Calculated properties

| Crystal | Space group | System | Method | Remark | Defect formation energy [eV] |
|---|---|---|---|---|---|
| trigonal ordered Hf0.75Zr0.25S1.75Se0.25 | P3m1, No. 156 | V_{S}^{0} defect (site 4 of 7), 36-atom supercell, referenced to the pure elements | LDA | doubtful: it includes the strain energy of another functional's geometry | 4.00 |
| tetragonal ordered Ta0.5Nb0.5Mo3 | P4/mmm, No. 123 | Ta_{Nb}^{0} defect, 32-atom supercell, referenced to the pure elements | mBEEF | doubtful: it includes the strain energy of another functional's geometry | -0.12 |
| tetragonal Ca2Ag | I4/mcm, No. 140 | V_{Ag}^{0} defect, 24-site supercell, μ_Ag at the Ag-rich limit | HSE06 | doubtful: it includes the strain energy of another functional's geometry | 0.81 |
| trigonal LiAcSbH | P3m1, No. 156 | O_{i}^{0} defect, 32-atom supercell, referenced to the pure elements | r2SCAN+rVV10 | doubtful: it includes the strain energy of another functional's geometry | -3.45 |
| tetragonal ordered In0.25Al0.75As0.5Sb0.5 | P-4m2, No. 115 | As_{Al}^{0} defect (next to 2 As and 2 Sb), 32-atom supercell, referenced to the pure elements | r2SCAN | - | 2.04 |
| monoclinic Zr2S3 | C2/m, No. 12 | V_{S}^{0} defect (site 2 of 2), 30-site supercell, μ_S at the S-rich limit | TM | doubtful: it includes the strain energy of another functional's geometry | 3.85 |
| BaSrZn2 | P4/mmm | neutral H interstitial, 32-atom cell, from the pure elements | PBEsol | - | -0.43 |
| Nb2CuZn3 | P63/mmc | neutral Cu vacancy, 36-atom cell, from the pure elements | r2SCAN | - | 1.80 |
| rhombohedral BaMgAgGa | R3m, No. 160 | Ba_{i}^{0} defect, 32-atom supercell, referenced to the pure elements | PBEsol | - | 1.24 |
| orthorhombic Hf3NbCN2 | Imm2, No. 44 | V_{Nb}^{0} defect, 35-atom supercell, referenced to the pure elements | HSE06 | doubtful: it includes the strain energy of another functional's geometry | 3.86 |
| hexagonal HfZr6In | P-6m2, No. 187 | Ne_{i}^{0} defect, 24-atom supercell, referenced to the pure elements | PET-OMAD-S (machine-learned potential) | - | 4.73 |
| tetragonal VPt14Zn | P4/mmm, No. 123 | Vac_{Pt}^{0} defect (site 1 of 5), 32-atom supercell, referenced to the pure elements | HSE06 | doubtful: it includes the strain energy of another functional's geometry | 0.83 |
| orthorhombic BaUSi2O8 | Cmcm, No. 63 | V_{O}^{0} defect (site 3 of 5), 24-atom supercell, referenced to the pure elements | SevenNet-l3i5 (machine-learned potential) | - | 3.62 |
| rhombohedral ordered BaGa0.5Al0.5 | R3m, No. 160 | V_{Ga}^{0} defect, 28-atom supercell, referenced to the pure elements | HSE06 | doubtful: it includes the strain energy of another functional's geometry | 2.40 |
| monoclinic ordered W0.75Mo0.25 | C2/m, No. 12 | V_{W}^{0} defect (site 2 of 3), 32-site supercell, μ_Mo at the Mo-rich limit | LDA | doubtful: it includes the strain energy of another functional's geometry | 3.61 |
| Mn2FeC6N6 | P-31m | neutral N-on-C antisite, 30-atom cell, from the pure elements | PET-OMat-S (machine-learned potential) | - | 0.18 |
| SnGe4Si | Pm | neutral Sn vacancy (next to 4 Ge), 24-atom cell, from the pure elements | LDA | doubtful: it includes the strain energy of another functional's geometry | 2.33 |
| orthorhombic Mg2PtPd | Cmmm, No. 65 | V_{Mg}^{0} defect, 32-atom supercell, referenced to the pure elements | WC | doubtful: it includes the strain energy of another functional's geometry | 2.75 |
| tetragonal ZrPd12Bi3 | P4/mmm, No. 123 | Kr_{i}^{0} defect, 32-atom supercell, referenced to the pure elements | PET-OMat-S (machine-learned potential) | - | 5.12 |
| monoclinic ordered Ta0.5Nb0.5As1.25P0.75 | Cm, No. 8 | As_{i}^{0} defect, 36-atom supercell, referenced to the pure elements | r2SCAN+SOC | doubtful: it includes the strain energy of another functional's geometry | 4.43 |
| tetragonal La5GeSe4 | I4/m, No. 87 | Ge_{Se}^{0} defect, 30-atom supercell, referenced to the pure elements | r2SCAN+SOC | doubtful: it includes the strain energy of another functional's geometry | 2.19 |
| tetragonal ScCu4ZnAl2 | P4/mmm, No. 123 | Cu_{Sc}^{0} defect, 32-atom supercell, referenced to the pure elements | PET-OMAD-S (machine-learned potential) | - | 1.33 |
| xieite (ferrous chromite) | - | H_{i}^{0} defect, 42-atom supercell, referenced to the pure elements | PBEsol | - | 1.00 |
| monoclinic PbTiO3 (lead(II) titanate) | P21/m, No. 11 | V_{O}^{0} defect (2-fold site), 30-atom supercell, referenced to the pure elements | r2SCAN | - | 4.77 |
| monoclinic Y3ScIn4N8 | Cm, No. 8 | V_{N}^{0} defect (next to 4 In and 2 Y), 32-atom supercell, referenced to the pure elements | HSE06 | doubtful: it includes the strain energy of another functional's geometry | 2.26 |
| monoclinic Y3Mn2Ge7 | P2/m, No. 10 | Ge_{Mn}^{0} defect, 24-atom supercell, referenced to the pure elements | PET-OMat-S (machine-learned potential) | - | 1.91 |
| triclinic Pt5Ni6 | P1, No. 1 | V_{Ni}^{0} defect (site 5 of 6), 33-site supercell, μ_Ni at the Ni-rich limit | HSE06 | doubtful: it includes the strain energy of another functional's geometry | 1.69 |
| hexagonal ZrCoC | P-62m, No. 189 | C_{i}^{0} defect, 27-atom supercell, referenced to the pure elements | PET-OMat-S (machine-learned potential) | - | 0.32 |
| monoclinic MgZrGe2O7 | C2, No. 5 | V_{O}^{0} defect (site 3 of 4), 33-atom supercell, referenced to the pure elements | HSE06 | - | 3.09 |
| tetragonal Mg2ScGe | P4/mmm, No. 123 | Mg_{Ge}^{0} defect, 32-atom supercell, referenced to the pure elements | PBEsol | - | 1.66 |
| orthorhombic CuSbSnS4 | Imma, No. 74 | H_{i}^{0} defect, 28-atom supercell, referenced to the pure elements | PET-OMat-S (machine-learned potential) | - | 0.36 |
| Ca3MgO4 | Pmmm | neutral Mg vacancy, 32-atom cell, from the pure elements | PBEsol | - | 7.35 |